DFT results

r2SCAN run on double perovskite BYNO finished: lowest optical-branch frequency at the BZ center (negative for an imaginary mode) = -77.65 cm-1
SCAN run on hcp silver (P6_3/mmc) finished: lowest optical-branch frequency at the BZ center (negative for an imaginary mode) = 69.61 cm-1
PET-OMat-S (machine-learned potential) run on Sc2YN3 (P-3m1) finished: lowest optical-branch frequency at the BZ center (negative for an imaginary mode) = 143.5 cm-1
SevenNet-0 (machine-learned potential) run on Ti2Ru4IrAl3 (P4mm) finished: lowest optical-branch frequency at the BZ center (negative for an imaginary mode) = 54.95 cm-1
PBE run on Hf2GeO6 (Immm) finished: lowest optical-branch frequency at the BZ center (negative for an imaginary mode) = -286.5 cm-1
MACE-MPA-0 (machine-learned potential) run on V2Re3CoGa2 (R3m) finished: lowest optical-branch frequency at the BZ center (negative for an imaginary mode) = 87.01 cm-1
PBEsol run on WSSe, 2D slab, +1% biaxial strain in its plane finished: lowest optical-branch frequency at the BZ center (negative for an imaginary mode) = 201.3 cm-1
rigid-ion Morse (force field) run on ordered Ca0.5Sr0.5SnO3 (I-42m) finished: lowest optical-branch frequency at the BZ center (negative for an imaginary mode) = -96.66 cm-1